DFT results

According to r²SCAN+rVV10, V(100) deposited on AlGa3N4(010) [wurtzite (11-20)] has a shortest distance across the interface of 1.89 Å and a dipole potential step across the interface of -0.102 eV. At the r²SCAN+rVV10 level, MnO2(100) deposited on tetragonal BaTiO3(100) shows an ideal work of separation (W_sep) of 1.34 J/m², a shortest distance across the interface of 1.89 Å and a dipole potential step across the interface of 1.37 eV. At the r²SCAN+rVV10 with HSE06 band edges level, the AgLaOS(001)/In2Ge2O7(110) heterojunction shows an Ev(AgLaOS) - Ev(In2Ge2O7) of 3.00 eV and an Ec(AgLaOS) - Ec(In2Ge2O7) of 1.52 eV. At the r²SCAN+rVV10 with HSE06 band edges level, P63/mmc La(0001) on I41/a CaZnF4(112) (remark: this method failed a lab check: a barrier's change between two metals on one substrate) shows a Schottky barrier Φn of 0.498 eV and a Schottky barrier Φp of 7.33 eV. According to r²SCAN+rVV10, Im-3m Nb(110) on P63/m Nb3Te4(10-10) has an ideal work of separation (W_sep) of 2.21 J/m², a shortest distance across the interface of 2.66 Å and a Φ(Nb) − Φ(Nb3Te4) of -0.00862 eV. At the r²SCAN+rVV10 with HSE06 band edges level, Fdd2 Au2O3(010) on Pnnm OsP2(001) shows an Ev(Au2O3) - Ev(OsP2) of -1.09 eV and an Ec(Au2O3) - Ec(OsP2) of 0.0302 eV. At the r²SCAN+rVV10 with HSE06 band edges level, Pm-3m SrTiO3(110) on Fd-3m Ge(110), fit 2 shows an Ev(SrTiO3) - Ev(Ge) of -3.42 eV and an Ec(SrTiO3) - Ec(Ge) of -0.751 eV. According to r²SCAN+rVV10 with HSE06 band edges, the GaP(100)/SrWO4(001) heterojunction has an Ev(GaP) - Ev(SrWO4) of 4.15 eV and an Ec(GaP) - Ec(SrWO4) of 0.417 eV.